compound & space group & case & theory & remark & result \\
\hline
MnCo₅Al₄ & P4/mmm & neutral vacancy on the aluminum sublattice (VAl) (site 2 of 2), calculated in a cell of 40 atoms & r²SCAN & doubtful & total spin moment per cell 18.14 μB \\
Ni₃In (100) & I4/mmm & film 7.5 angstroms in thickness & GGA-PBEsol & - & mean nearest-neighbour distance 2.479 Å; film thickness t from the outermost nuclear positions 6.112 Å; shortest nearest-neighbor distance 2.438 Å \\
Hf2As & P31m & Sb substituting for As (site 1 of 2), 1 in 9 & r²SCAN & - & lattice parameter a 7.287 Å; cell length c 3.799 Å; average distance from the dopant site to its 9 nearest neighbors 2.840 Å; relative change in mean atomic volume 1.863 % \\
Mg₅Y₆Bi & Immm & neutral bismuth on the magnesium site (BiMg) (site 1 of 3), calculated in a cell of 24 atoms & LDA & - & density of states within about 0.4 eV of the Fermi energy 0.812 states/eV per atom \\
GaAlS₂Se & Cm & neutral vacancy on the sulfur sublattice (VS) (2-fold site), 30 atoms per supercell, pure elements as reference & LDA & doubtful: it includes the strain energy of another functional's geometry & formation enthalpy 2.15 eV \\
TaV₂Ge₂ & P4/mbm & - & GGA-PBEsol & - & volume 14.5 Å3/atom \\
Rh4Cu & I4/m & (110) surface, 8.4 Å film & r²SCAN & - & calculated electronic band gap 0.00 eV \\
strontium monogermanide (SrGe) & - & (001) slab, ~10 Å thick, outermost Sr replaced by Ba & r²SCAN & - & density of states within about 0.2 eV of the Fermi energy 0.435 states/eV per atom \\
Pt₇PdGe₃Si₅ & Pm & neutral palladium on the germanium site (PdGe) (next to 2 Ge, 2 Pd and 4 Pt), calculated in a cell of 32 atoms & GGA-PBEsol & - & density of states within about 0.4 eV of the Fermi energy 0.251 states/eV per atom \\
In₄SbTe₃ (100) & I4/mmm & film 9.2 angstroms in thickness & r²SCAN & doubtful & density of states within about 0.2 eV of the Fermi energy 0.364 states/eV per atom \\
Pd2B & Pnnm & Li substituting for Pd, 1 in 16 & r²SCAN & - & density of states within about 0.4 eV of the Fermi energy 0.250 states/eV per atom \\
La₅CuBi₃ & P6₃/mcm & cobalt incorporated on the copper sublattice (CoCu), sublattice concentration 1/4 & r²SCAN & doubtful: the cells may be in different spin or electronic states, so their differences needn't come from the stated change & density of states within about 0.4 eV of the Fermi energy 0.812 states/eV per atom; degree of spin polarisation around EF 0.43 %; total spin moment per cell 7.466 μB \\
calcium nitride fluoride (Ca₂NF) & Fd3̄m & (001) face, film 12.3 angstroms in thickness & HSE & - & mean nearest-neighbour distance 2.397 Å; film thickness t from the outermost nuclear positions 10.01 Å; shortest nearest-neighbor distance 2.317 Å \\
Y3Cu4Si2 & C2/m & (001) surface, 23.0 Å film & r²SCAN & doubtful: the cells may differ in a second way, such as a distortion that only some of them made, so their differences needn't come from the stated change & surface energy 1.29 J/m^2 \\
LaTaSi₃ & - & (112̄0) slab, slab thickness of about 9 Å, indexed in the ordered cell, Si atoms nearest the surface replaced with Ga & GGA-PBEsol & - & workfunction 4.34 eV \\
Fe₇Al₄Ge₆ & Im3̄m & silicon incorporated on the aluminum sublattice (SiAl), sublattice concentration 1/8 & GGA-PBEsol & - & density of states within about 0.4 eV of the Fermi energy 0.609 states/eV per atom; degree of spin polarisation around EF -63.09 %; total spin moment per cell 16.43 μB; maximum local spin moment 1.667 μB \\